Calculated properties

Task: estimate the PBEsol result for a (1 0 0)-oriented B31 NiSi surface (slab thickness = 5.1 Å).
Answer: average nearest-neighbor distance 2.262 Å, slab thickness between the outermost nuclei 4.151 Å and shortest interatomic distance 2.247 Å

Task: estimate the PBEsol result for a (1 0 0)-oriented Ga$_{2}$AlNAs$_{2}$ surface (I$\bar{4}$m2, tetragonal) (slab thickness = 7.5 Å).
Answer: average nearest-neighbor distance 2.183 Å, slab thickness between the outermost nuclei 6.325 Å and shortest interatomic distance 1.911 Å

Task: estimate the PBEsol result for a (10$\bar{1}$0)-oriented α-AgGaO$_{2}$ surface (R$\bar{3}$m, rhombohedral) (slab thickness = 3.5 Å).
Answer: average nearest-neighbor distance 1.955 Å, slab thickness between the outermost nuclei 2.576 Å and shortest interatomic distance 1.886 Å

Task: estimate the PBE result for a (0 1 0)-oriented LaCu$_{2}$InO$_{4}$ surface (C2/m, monoclinic) (slab thickness = 3.6 Å).
Answer: average nearest-neighbor distance 1.902 Å, slab thickness between the outermost nuclei 2.075 Å and shortest interatomic distance 1.807 Å

Task: estimate the PBEsol result for a (1 0 0)-oriented PdNi surface (C2/m, monoclinic) (slab thickness = 17.1 Å).
Answer: average nearest-neighbor distance 2.505 Å, slab thickness between the outermost nuclei 15.06 Å and shortest interatomic distance 2.428 Å

Task: estimate the PBE result for the (10-10) surface of WN (P63mc) (7.6 Å film).
Answer: average nearest-neighbor distance 1.985 Å, slab thickness between the outermost nuclei 5.968 Å and shortest interatomic distance 1.930 Å

Task: estimate the PBEsol result for a (1 1 0)-oriented RuRhAl$_{2}$ surface (P4/mmm, tetragonal) (slab thickness = 10.5 Å).
Answer: average nearest-neighbor distance 2.548 Å, slab thickness between the outermost nuclei 8.408 Å and shortest interatomic distance 2.518 Å

Task: estimate the PBEsol result for a (1 0 0)-oriented AuCuBi surface (P4/nmm, tetragonal) (slab thickness = 10.5 Å).
Answer: average nearest-neighbor distance 2.690 Å, slab thickness between the outermost nuclei 8.406 Å and shortest interatomic distance 2.631 Å

Task: estimate the r2SCAN result for a (0 0 1)-oriented fcc Pd surface (slab thickness = 7.8 Å).
Answer: average nearest-neighbor distance 2.743 Å, slab thickness between the outermost nuclei 5.788 Å and shortest interatomic distance 2.743 Å

Task: estimate the PBE+D3(BJ) result for a 2D sheet of WS$_{2}$ (P6$_{3}$/mmc, hexagonal) (2L).
Answer: average nearest-neighbor distance 2.409 Å, thickness between the outermost atoms 9.241 Å and average interlayer distance d 6.088 Å

Q: What does PBE give for a (1 1 1)-oriented L12 AuCu$_{3}$ surface (slab thickness = 6.6 Å)?
A: The average nearest-neighbor distance is 2.629 Å, the slab thickness between the outermost nuclei is 4.446 Å and the shortest interatomic distance is 2.604 Å.

Task: estimate the PBEsol result for the (10-10) surface of Hf2ZrC3 (P-3m1) (8.5 Å film).
Answer: average nearest-neighbor distance 2.183 Å, slab thickness between the outermost nuclei 7.138 Å and shortest interatomic distance 2.116 Å

Q: What does PBE give for a (11$\bar{2}$0)-oriented CuZnSe$_{2}$ surface (R3m, rhombohedral) (slab thickness = 5.9 Å)?
A: The average nearest-neighbor distance is 2.371 Å, the slab thickness between the outermost nuclei is 4.434 Å and the shortest interatomic distance is 2.333 Å.

Q: What does PBE give for the (11-20) surface of rhombohedral Sb (R-3m) (4.4 Å film)?
A: The average nearest-neighbor distance is 2.893 Å, the slab thickness between the outermost nuclei is 1.801 Å and the shortest interatomic distance is 2.893 Å.

Task: estimate the PBE result for the (100) surface of SrLaBi (I4/mmm) (7.3 Å film).
Answer: average nearest-neighbor distance 3.399 Å, slab thickness between the outermost nuclei 6.035 Å and shortest interatomic distance 3.241 Å

Q: What does PBE give for the (11-20) surface of Ga2PSb (R3m) (4.1 Å film)?
A: The average nearest-neighbor distance is 2.406 Å, the slab thickness between the outermost nuclei is 3.011 Å and the shortest interatomic distance is 2.320 Å.

Q: What does PBEsol give for a (11$\bar{2}$0)-oriented AuNiPdSn surface (P3m1, trigonal) (slab thickness = 4.0 Å)?
A: The average nearest-neighbor distance is 2.510 Å, the slab thickness between the outermost nuclei is 2.496 Å and the shortest interatomic distance is 2.496 Å.

Task: estimate the PBEsol result for the (110) surface of Ti2TaWN2 (P4mm) (4.3 Å film).
Answer: average nearest-neighbor distance 2.001 Å, slab thickness between the outermost nuclei 2.598 Å and shortest interatomic distance 1.941 Å

Task: estimate the PBEsol result for a 2D sheet of Hf$_{2}$Zr$_{2}$Se$_{4}$Te$_{3}$S.
Answer: average nearest-neighbor distance 2.664 Å, thickness between the outermost atoms 3.433 Å, unit-cell parameter a 7.517 Å, unit-cell parameter b 13.04 Å, mean Hf–neighbor distance (6 nearest neighbors) 2.705 Å and mean Zr–neighbor distance (6 nearest neighbors) 2.751 Å

Q: What does PBEsol give for a 2D sheet of Mo$_{4}$S$_{6}$TeSe?
A: The average nearest-neighbor distance is 2.424 Å, the thickness between the outermost atoms is 3.507 Å, the unit-cell parameter a is 6.389 Å, the unit-cell parameter b is 11.04 Å, the mean Se–neighbor distance (3 nearest neighbors) is 2.515 Å and the mean Te–neighbor distance (3 nearest neighbors) is 2.702 Å.

Task: estimate the PBEsol result for a (1 0 0)-oriented rutile-type SiO$_{2}$ surface (slab thickness = 6.3 Å).
Answer: average nearest-neighbor distance 1.728 Å, slab thickness between the outermost nuclei 5.978 Å and shortest interatomic distance 1.692 Å

Task: estimate the PBEsol result for a (0 1 0)-oriented FeB-type TiSi surface (slab thickness = 7.2 Å).
Answer: average nearest-neighbor distance 2.440 Å, slab thickness between the outermost nuclei 5.646 Å and shortest interatomic distance 2.354 Å

Task: estimate the PBE result for the (1 1 1) surface plane of cuprite (Cu$_{2}$O) (slab thickness = 9.9 Å).
Answer: average nearest-neighbor distance 1.858 Å, slab thickness between the outermost nuclei 8.848 Å and shortest interatomic distance 1.830 Å

Q: What does PBEsol give for a (1 0 0)-oriented ordered NiGe$_{0.5}$Si$_{0.5}$ surface (Pmn2$_{1}$, orthorhombic) (slab thickness = 10.1 Å)?
A: The average nearest-neighbor distance is 2.276 Å, the slab thickness between the outermost nuclei is 8.520 Å and the shortest interatomic distance is 2.222 Å.